According to SCAN, Cs2ZnSi (space group Cmcm) (remark: doubtful: it includes the strain energy of another functional's geometry) has a ΔEf of -0.07 eV per atom.